{"formula": "hydroxylated wurtzite ZnO(0001), with 5.6 bridging OH per nm²", "case": "Si atom (bonded to 2 H and 2 I, and to O of the surface) of intact adsorbed SiH2I2, coverage 0.92 per nm²", "xc": "HSE06 ΔSCF on r²SCAN+rVV10 geometries", "remark": "not checked against measurements; the slab has an unscreened polarization field; at best metastable, as a reacted form is lower; a bond of the surface opens", "Si 2p3/2 core-electron binding energy shift (ΔCEBE) from Si attached to 2 H and 2 I in an isolated SiH₂I₂ molecule [eV]": -3.25}
{"formula": "HfZrO4", "sg": "Pc", "case": "C on O's site next to Ta on Hf's site, polar orthorhombic phase, Hf and Zr in alternate (001) planes, charge +3, on the O site with 2 Hf at 2.04 to 2.13 Å and 1 Zr at 2.17 Å, atom: O with 1 C at 1.51 Å, 1 Ta at 2.05 Å, 1 Zr at 2.35 Å and 1 Hf at 2.65 Å, 1.5 Å from the defect", "xc": "PBEsol ΔSCF on r²SCAN geometries", "remark": "such values missed their lab check", "O 1s core-level shift relative to the same site in the perfect crystal [eV]": 2.17, "O 1s core-level binding energy shift relative to the average over O sites in the perfect crystal [eV]": 1.94}
{"formula": "regular Si atom (as a self-trapping site) near the interface of SiO2 on Si3N4", "case": "2.4 Å into the amorphous Si3N4 from interface 1, at a site bonded to 4 N, Fermi level at the VBM of amorphous Si3N4", "xc": "r²SCAN", "remark": "one site in one model; not checked against measurements", "E_f(q = 0) relative to the neutral as-built site [eV]": 0.00, "E_f(q = -1) relative to the neutral as-built site [eV]": 2.61, "E_f(q = -2) relative to the neutral as-built site [eV]": 6.20}
{"formula": "the gas-phase protolysis TaH3Cp2 + HCl → TaH2Cp2Cl + H2", "xc": "ωB97M-V//ωB97X-D3(BJ)", "remark": "this method missed its lab check on activation energies", "enthalpy of activation at 298 K (singlet pathway, from separated reactants) [kJ mol⁻¹]": 67.4}
{"formula": "uncovered (111) face of palladium", "case": "Cl atom (in Cl4W; bonded to W) of the adsorbed product of the step WCl5 → WCl4* + Cl*, coverage = 0.95/nm2", "xc": "RPBE ΔSCF on r²SCAN+rVV10 geometries", "remark": "its lab check passed, but had no case like this; the product may have lower forms", "Cl 2p3/2 binding energy (referenced to the Fermi level, calibrated to one measured line) [eV]": 198.15}
{"formula": "a-Al₂O₃ functionalized with OH at 7.2 groups/nm²", "case": "C atom (in a molecule with no bond to the surface; bonded to 2 H, N and C; one of 2 alike) of intact adsorbed SiMe3(NEt2), coverage = 0.90/nm2", "xc": "HSE06 ΔSCF on r²SCAN+rVV10 geometries", "remark": "its lab check passed, but had no case like this; one small patch, and a learned potential made the glass; the surface is metastable, as it has a lower form", "C 1s core-level binding energy (CLBE, from the surface's pre-adsorption vacuum level, aligned to one measured peak) [eV]": 290.78}
{"formula": "HfF₄ (100) with one HfF₄ unit added", "case": "added Hf atom (originally bonded to 6 F) carrying 3 I (the surface has 3 F fewer), A = 1.52 nm² per surface cell", "xc": "r²SCAN+rVV10", "Bader partial charge on the hafnium atom [e]": 2.44, "total ligand charge by Bader partitioning [e]": -1.46, "outward movement of the Hf atom [Å]": 0.30, "shortest bond distance from the Hf atom to the surface [Å]": 2.05, "number of surface atoms still bonded to the Hf atom": 3}
{"formula": "PtAl2", "sg": "Fm-3m", "case": "Li on Al's site", "xc": "r²SCAN", "Bader charge on Li [e]": 0.86, "atomic magnetic moment of lithium [μB]": 0, "relaxation volume [Å^3]": -0.3, "minimum Li-Pt distance [Å]": 2.61, "minimum Li-Al distance [Å]": 2.94}
{"formula": "isolated Bi adatom on the clean p(2×2) buckled-dimer Si(100) surface", "case": "unreacted with the surface", "xc": "HSE06+D3(BJ)//r²SCAN+rVV10", "remark": "the same calculation in r2SCAN+rVV10 missed its lab check", "energy required to remove the adatom from the surface to vacuum as a free atom [eV]": 2.84}
{"formula": "amorphous tin zinc oxide (Sn:Zn = 1:2 in atomic ratio) with interstitial hydrogen", "case": "simulation cell of 154 atoms, sample ID 2", "xc": "r²SCAN", "remark": "a learned potential made the glass; not checked against measurements; the RPA puts such levels lower in energy; corrected for the glass's own relaxation", "depth of the (+1/-1) level below the conduction band edge with each charge state at its most stable site and only the hydride counted at -1 [eV]": -0.83, "energy separation E_C − E_T for the +1/-1 transition between the lowest-energy sites of the two charge states [eV]": -0.46}
{"formula": "gaseous Ru(CO)2(PH3)", "case": "name: dicarbonyl(phosphine)ruthenium", "xc": "binary-encounter-Bethe (BEB) theory on G0W0 levels//ωB97X-D3(BJ)", "remark": "not checked against measurements", "peak total electron-impact ionisation cross-section [Å²]": 18.8, "electron energy E_max at peak ionization cross section [eV]": 74}
{"formula": "4H-SiC", "sg": "P63mc", "case": "W on C's site, 4H polytype, hexagonal (h) C site, charge +2, W relaxed off the site, like an interstitial beside a vacancy, no free-carrier scattering, 1e20 defects/cm³, averaged over directions", "xc": "HSE06 (partly with r²SCAN force constants) + T-matrix and Boltzmann transport", "remark": "the same calculation in r2SCAN missed its lab check on dopants that give free carriers; the defect's scattering is probably a little low; from a small supercell, whose images affect the defect strongly", "reduction in lattice thermal conductivity at room temperature [%]": 82, "thermal resistivity increment ΔW (300 K) [m K/kW]": 9.3}
{"formula": "dissociation of adsorbed Al(CH₃)₃Cl into Al(CH₃)₃* and Cl* on Al-terminated Ni₂Al₃(101̄1)", "xc": "harmonic transition-state theory on optB88-vdW//rev-vdW-DF2", "remark": "the same calculation in rev-vdW-DF2 missed its lab check on barriers; the saddle has no imaginary mode on a rigid slab; an earlier saddle may be higher", "log10(k_1/s⁻¹), forward step, T = 200 °C": 8.8, "log10(k_1/s⁻¹), forward step, T = 300 °C": 9.2, "log10(k_1/s⁻¹), forward step, T = 400 °C": 9.5, "log₁₀(k_−1/s⁻¹), reverse step, per site with θ = 1 for each reacting adsorbate, T = 300 °C": 7.0}
{"formula": "glassy InGaZnO₄", "case": "reaction In-O + HBr → In-Br + H-O of one molecule with one In-O bond, single typical site, bond length 2.08 Å, first shell of target In: 6 O, of leaving O: 2 Ga and 2 In, angles to the bond at O: 104°, 122°, 131°", "xc": "r²SCAN+rVV10", "remark": "a learned potential made the glass; other bonds change too; the molecule falls apart with no barrier; the attacked bond doesn't fully break", "ZPE-corrected minus uncorrected reaction energy (both measured from the free gas and the empty glass) [eV]": 0.17}
{"formula": "zinc-blende GaAs", "sg": "F-43m", "case": "Sn on Ga's site next to a vacancy of Ga, charge 0, spin 1, about Cs symmetry, nucleus: As with 3 Ga at 2.44 to 2.46 Å, 3.71 Å from the atom with the most spin, mean of 2 alike", "xc": "r²SCAN on HSE06 geometries", "remark": "probably depends on the cell's size; the isotropic part lacks core polarization; in a test radical the isotropic part was over 25% off the all-electron value", "isotropic part of the ⁷⁵As hyperfine interaction [MHz]": 177, "axial component T of the As-75 hyperfine tensor (A∥ = a_iso + 2T) [MHz]": 46.7}
{"formula": "short-circuited Mo(110)/wurtzite Al₀.₆₇Sc₀.₃₃N(0001)/Mo(110) capacitor", "case": "8 cation planes thick, ordered alloy with zigzag chains of the rarer cation, bcc Mo strained to fit the film, single domain, with Y in place of all the outermost cations at its top interface, at the bottom electrode", "xc": "PBEsol with a finer k-mesh on r²SCAN+rVV10 geometries", "remark": "the same calculation in r2SCAN+rVV10 missed its lab check; an interface reacted; carriers spilled into the film in r2SCAN+rVV10, so barriers and fields reflect a pinned band edge, not the interface; includes any change in the interface's bonding", "electron barrier with polarization pointing away from the electrode minus that with it pointing toward the electrode [eV]": -0.51}
{"formula": "the aqueous equilibrium [MoO2(C2H3O2)(C2H4O2)(OH)(H2O)] ⇌ [MoO3(C2H3O2)(C2H4O2)]⁻ + H2O + H⁺", "case": "ligand, in any protonation state: acetate", "xc": "r²SCAN-D4/SMD//B3LYP-D4 with 12 explicit outer waters", "remark": "the same calculation in ωB97M-V/SMD missed its lab check; the method's mean absolute error on like measurements is 2.6 log units", "ionisation constant pKa at 25 °C": -0.7}
{"formula": "(0001)-oriented beta-Si₃N₄ with surface concentrations of 6.0 NH₂/nm2 and 6.0 NH/nm2", "case": "reaction N-H* + Al(iBu)3 → N-Al(iBu)2* + isobutane (first ligand exchange), lateral cell size 1.50 nm²", "xc": "transition-state theory on r²SCAN+rVV10", "remark": "this method missed its lab check on barriers", "common logarithm of the rate coefficient in s⁻¹ for reaction from the adsorbed state at T = 100 °C": -3.6, "common logarithm of the rate coefficient in s⁻¹ for reaction from the adsorbed state at T = 200 °C": -0.2, "common logarithm of the rate coefficient in s⁻¹ for reaction from the adsorbed state at T = 300 °C": 2.0, "common logarithm of the rate coefficient in s⁻¹ for reaction from the adsorbed state at T = 400 °C": 3.6}
{"formula": "the reaction Hf(NH2)CpCl2* + H* → Hf(NH2)CpCl* + HCl* on Hf/N-terminated HfN(100)", "xc": "harmonic transition-state theory on RPBE//rev-vdW-DF2", "remark": "freeing the products takes more than this barrier; only an estimate, as no saddle converged; a reactant or product has no intact minimum", "common logarithm of the rate constant of the forward reaction in s⁻¹ per site, at 200 °C and unit coverages": -10.5, "common logarithm of the rate constant of the forward reaction in s⁻¹ per site, at 300 °C and unit coverages": -6.3, "common logarithm of the rate constant of the forward reaction in s⁻¹ per site, at 400 °C and unit coverages": -3.3}
{"formula": "gaseous Zr(OMe)4(PH3)", "case": "name: tetramethoxo(phosphine)zirconium", "xc": "binary-encounter-Bethe (BEB) theory on Hartree-Fock orbitals with an ωB97M-V threshold", "remark": "not checked against measurements", "electron-impact ionisation rate coefficient for Maxwellian electrons at kT = 2 eV [m³/s]": 4.4e-16, "electron-impact ionisation rate coefficient for Maxwellian electrons at kT = 3 eV [m³/s]": 3.9e-15, "electron-impact ionisation rate coefficient for Maxwellian electrons at kT = 5 eV [m³/s]": 2.8e-14, "electron-impact ionisation rate coefficient for Maxwellian electrons at kT = 10 eV [m³/s]": 1.6e-13}
{"formula": "(111) surface of iridium with 25% of its fcc hollows occupied by oxygen in a 2×2 superstructure", "case": "surface O atom (bonded to 2 Ir, and to Ru of the adsorbate; 0.4 Å above the adsorbate-free surface's top heavy atom) beside the adsorbed product of the step Ru(EtCp)2 → Ru(EtCp)* + EtCp*, coverage = 0.98/nm2", "xc": "RPBE ΔSCF on r²SCAN+rVV10 geometries", "remark": "its lab check passed, but had no case like this; the product may have lower forms", "O 1s binding energy (referenced to the Fermi level, calibrated to one measured line) [eV]": 529.99}
{"formula": "Cu", "sg": "Fm3̄m", "case": "randomly distributed substitutional Sb on Cu sites, 2.9 defects per 100 lattice sites, static lattice, directionally averaged", "xc": "LDA + Kubo-Greenwood on PBEsol geometries", "electrical resistivity in the T → 0 limit [μΩ·cm]": 11.0, "ratio of residual resistivity ρ_0 to defect content [μΩ cm per % of sites]": 3.8}
{"formula": "bare GaAs(111)A-(2×2)", "case": "neutral Be atom on Ga's site, lateral cell area of 1.66 nm²", "xc": "r²SCAN+rVV10", "remark": "a carrier lies partly on the slab's underside", "average beryllium–host bond length in the first atomic layer of the surface [Å]": 2.23, "average Be–host bond length for Be in the third atomic layer [Å]": 2.29, "mean Be-host bond length in the fourth subsurface layer [Å]": 2.28}
{"formula": "uncovered (111) face of gold", "case": "Ti atom (in Cl3Ti; bonded to 3 Cl, and to 3 Au of the surface) of the adsorbed product of the step TiCl4 → TiCl3* + Cl*, coverage = 0.86/nm2", "xc": "r²SCAN on r²SCAN+rVV10 geometries", "remark": "the real surface's full reconstruction is left out; the product may have lower forms", "Q_Bader of Ti (ground state) [e]": 1.87, "Bader atomic charge q(Ti) in the core-hole final state, hole charge counted [e]": 1.49, "ΔN_Bader of the adsorbate (core-hole state minus ground state, overestimates charge transfer)": 1.21}